{"formula": "Br2 adsorbate on a clean NiAl(110) substrate", "case": "coverage 1.08 per nm², reacted: split into 2 × Br (on Al and Ni), 1 Br-Br bond opened", "xc": "r2SCAN+rVV10", "shortest adsorbate–surface Br–Ni distance [angstrom]": 2.54, "shortest adsorbate–surface Br–Al distance [angstrom]": 2.51}
{"formula": "8-formula-unit perovskite SrHfO3 cell containing 1 Ga in place of Hf and 1 H on interstitial sites", "case": "lowest-energy configuration found, zero stress, space group P1, pseudocubic axes with a ≤ b ≤ c", "xc": "PBEsol on r2SCAN+rVV10 geometries", "remark": "not checked against measurements", "average BEC of Sr along a [e]": 2.53, "site-averaged b-axis Born effective charge of strontium [e]": 2.52, "mean strontium Born dynamical charge along c [e]": 2.50, "average BEC of Hf along a [e]": 5.64, "site-averaged b-axis Born effective charge of hafnium [e]": 5.65, "mean hafnium Born dynamical charge along c [e]": 5.57}
{"formula": "wurtzite GaN with La on 33.3% of the cation sites", "case": "(0001) film at +2% biaxial strain, one quasi-random Ga32La16N48 cell, single domain", "xc": "GGA-PBEsol", "remark": "not checked against measurements", "piezoelectric stress coefficient e31 [C/m2]": -0.82, "piezoelectric stress coefficient e15 [C/m2]": -0.60, "effective piezoelectric stress coefficient e31,f of a clamped film [C/m2]": -1.81}
{"formula": "4H-SiC", "sg": "No. 186", "case": "point defect Ga_Si, 4H polytype, charge 0, spin 1/2, on the hexagonal site of Si, about C1 symmetry, nucleus: C with 4 Si at 1.89 to 1.91 Å, 2.98 Å from the atom with the most spin", "xc": "r2SCAN on HSE06 geometries", "remark": "in a test radical the isotropic part was over 25% off the all-electron value", "carbon-13 contact hyperfine coupling [MHz]": 11.0, "¹³C anisotropic hyperfine parameter b (A∥ = a + 2b) [MHz]": 7.36}
{"formula": "zinc-blende BP", "case": "point defect In_B, neutral charge state, defect density 1×10²⁰ cm⁻³", "xc": "r2SCAN + T-matrix and Boltzmann transport", "remark": "this method missed its lab check", "mean phonon-defect scattering rate at 1.5 THz (force-constant perturbation only) [ns⁻¹]": 0.050, "mean phonon-defect scattering rate at 2 THz (force-constant perturbation only) [ns⁻¹]": 0.16, "mean phonon-defect scattering rate at 3 THz (force-constant perturbation only) [ns⁻¹]": 0.89, "mean phonon-defect scattering rate at 4 THz (force-constant perturbation only) [ns⁻¹]": 3.5, "mean phonon-defect scattering rate at 6 THz (force-constant perturbation only) [ns⁻¹]": 77, "mean phonon-defect scattering rate at 8 THz (force-constant perturbation only) [ns⁻¹]": 140}
{"formula": "cubic TiN", "sg": "No. 225", "case": "point defect B_i, most stable configuration, B chemical potential from B2H6 (reactant) and H2 (product)", "xc": "RPBE on rescaled r2SCAN geometries", "remark": "not checked against measurements", "energy of solution ΔE_sol (ZPE not included) [eV]": 4.84, "ZPE-corrected solution energy (ZPE from r2SCAN) [eV]": 4.54}
{"formula": "perovskite cell of 4 SrTiO3 units with 1 of its titanium atoms replaced by hafnium", "case": "(001) film biaxially strained by -1%, space group P1, axes apc ≤ bpc, single-domain state at 0 K, mechanically clamped", "xc": "LDA", "remark": "the same calculation in r2SCAN+rVV10 missed its lab check; functionals give different space groups; for one orientation of the dopants; the cell is polar, so this may be a frozen ferroelectric's response; omits the quantum motion that keeps real SrTiO3 non-polar", "mean static relative permittivity": 148, "static εr perpendicular to the film surface": 48.1, "εa(0)": 197, "static dielectric constant along b": 198, "static dielectric constant along c": 48.1}
{"formula": "amorphous In-Ga-O with In:Ga = 2:1", "case": "Ga atom (neighbours O at 1.86, 1.89, 1.93, 1.94 and 2.30 Å; nearest metal Ga at 3.05 Å), defect-free, melt-quenched sample 1", "xc": "LAK ΔSCF on r2SCAN geometries", "remark": "not checked against measurements; a learned potential made the glass", "Ga 2p core-level binding energy shift relative to the Ga average in the defect-free film [eV]": -0.13}